AgGaSeS [Cc] was studied in the study of doping limits (r2SCAN, against HSE06's band edges), where its depth of the n-type pinning level below the bottom of the conduction band equals 0.433 eV and its VBM-referenced Fermi energy at the hole-doping limit equals -0.12 eV.

trigonal CaP2Zn2 [P-3m1] was studied in the study of doping limits (r2SCAN+rVV10, against HSE06's band edges), where its depth of the n-type pinning level below the bottom of the conduction band equals 0.10 eV and its VBM-referenced Fermi energy at the hole-doping limit equals -0.84 eV.

orthorhombic Au2BaGeSe4 [I222] was studied in the study of doping limits (r2SCAN+rVV10, against HSE06's band edges), where its depth of the n-type pinning level below the bottom of the conduction band equals 0.72 eV.

Within the study of doping limits (r2SCAN+rVV10, against HSE06's band edges), Cu3Ga3Te4Se2 [C2] is found to have a depth of the n-type pinning level below the bottom of the conduction band of 0.69 eV and a VBM-referenced Fermi energy at the hole-doping limit of -0.30 eV.

Within the study of doping limits (r2SCAN+rVV10, against HSE06's band edges), tetragonal PbSnTe6Tl8 [I4/m] is found to have a depth of the n-type pinning level below the bottom of the conduction band of 0.46 eV and a VBM-referenced Fermi energy at the hole-doping limit of -0.16 eV.

Ce5Zr3O16 [C222] was studied in the study of doping limits (r2SCAN, against HSE06's band edges), where its depth of the n-type pinning level below the bottom of the conduction band equals -0.65 eV and its VBM-referenced Fermi energy at the hole-doping limit equals 1.71 eV.

Within the study of doping limits (r2SCAN, against HSE06's band edges), monoclinic CuO3Ta [C2/m] is found to have a depth of the n-type pinning level below the bottom of the conduction band of 1.50 eV and a VBM-referenced Fermi energy at the hole-doping limit of 0.77 eV.

Within the study of doping limits (r2SCAN, against HSE06's band edges), hexagonal O8Ti3Zn2 [P6_3mc] is found to have a depth of the n-type pinning level below the bottom of the conduction band of 0.32 eV and a VBM-referenced Fermi energy at the hole-doping limit of 2.24 eV.

Within the study of doping limits (r2SCAN+rVV10, against HSE06's band edges), spinel Al2CdSe4 is found to have a depth of the n-type pinning level below the bottom of the conduction band of 0.17 eV, a VBM-referenced Fermi energy at the hole-doping limit of 0.94 eV and a doping limit (lesser of n-type and p-type) of 0.17 eV.

Within the study of doping limits (r2SCAN+rVV10, against HSE06's band edges), rhombohedral HoTe2Tl [R-3m] is found to have a depth of the n-type pinning level below the bottom of the conduction band of 0.40 eV and a VBM-referenced Fermi energy at the hole-doping limit of -1.13 eV.

Within the study of doping limits (r2SCAN+rVV10, against HSE06's band edges), monoclinic C2N2PbS2 [C2/c] is found to have a depth of the n-type pinning level below the bottom of the conduction band of 1.43 eV and a higher of the two doping limits, each measured into the gap from its band edge of 1.43 eV.

Within the study of doping limits (r2SCAN, against HSE06's band edges), rhombohedral CdInSbTe [R3m] is found to have a depth of the n-type pinning level below the bottom of the conduction band of -0.41 eV and a VBM-referenced Fermi energy at the hole-doping limit of 0.02 eV.

orthorhombic Ag3Dy2RbTe5 [Cmcm] was studied in the study of doping limits (r2SCAN, against HSE06's band edges), where its depth of the n-type pinning level below the bottom of the conduction band equals 1.116 eV and its VBM-referenced Fermi energy at the hole-doping limit equals -0.32 eV.

trigonal HgO6Sb2 [P-31m] was studied in the study of doping limits (r2SCAN, against HSE06's band edges), where its depth of the n-type pinning level below the bottom of the conduction band equals -1.23 eV and its VBM-referenced Fermi energy at the hole-doping limit equals 2.00 eV.

tetragonal HgRb2SnTe4 [I-42m] was studied in the study of doping limits (r2SCAN+rVV10, against HSE06's band edges), where its depth of the n-type pinning level below the bottom of the conduction band equals -0.436 eV.

wurtzite-stannite Cu2GeS4Zn [Pmn2_1] was studied in the study of doping limits (r2SCAN+rVV10, against HSE06's band edges), where its depth of the n-type pinning level below the bottom of the conduction band equals 0.96 eV and its VBM-referenced Fermi energy at the hole-doping limit equals 0.17 eV.

Within the study of doping limits (r2SCAN, against HSE06's band edges), tetragonal BaN2Ti [P4/nmm] is found to have a depth of the n-type pinning level below the bottom of the conduction band of -1.03 eV and a VBM-referenced Fermi energy at the hole-doping limit of 0.40 eV.

tetragonal AgAlCd2S4 [I-42m] was studied in the study of doping limits (r2SCAN, against HSE06's band edges), where its depth of the n-type pinning level below the bottom of the conduction band equals 0.42 eV and its VBM-referenced Fermi energy at the hole-doping limit equals 0.74 eV.

rhombohedral ErKTe2 [R-3m] was studied in the study of doping limits (r2SCAN+rVV10, against HSE06's band edges), where its depth of the n-type pinning level below the bottom of the conduction band equals -0.75 eV, its VBM-referenced Fermi energy at the hole-doping limit equals -0.49 eV and its doping limit (lesser of n-type and p-type) equals -0.75 eV.

YInSe3 [I41/amd] was studied in the study of doping limits (r2SCAN, against HSE06's band edges), where its depth of the n-type pinning level below the bottom of the conduction band equals -0.07 eV.

orthorhombic AlSbTeZn [Pmm2] was studied in the study of doping limits (r2SCAN, against HSE06's band edges), where its depth of the n-type pinning level below the bottom of the conduction band equals 0.304 eV.

Within the study of doping limits (r2SCAN, against HSE06's band edges), La2ZnO4 [Pnma] is found to have a depth of the n-type pinning level below the bottom of the conduction band of 0.92 eV and a VBM-referenced Fermi energy at the hole-doping limit of 1.10 eV.

Within the study of doping limits (r2SCAN+rVV10, against HSE06's band edges), rhombohedral Sb2SiTe4 [R-3m] is found to have a depth of the n-type pinning level below the bottom of the conduction band of 0.82 eV and a VBM-referenced Fermi energy at the hole-doping limit of 0.56 eV.

Within the study of doping limits (r2SCAN+rVV10, against HSE06's band edges), tetragonal As4Ge2HgZn [I-4] is found to have a depth of the n-type pinning level below the bottom of the conduction band of -0.34 eV, a VBM-referenced Fermi energy at the hole-doping limit of -0.01 eV and a doping limit (lesser of n-type and p-type) of -0.34 eV.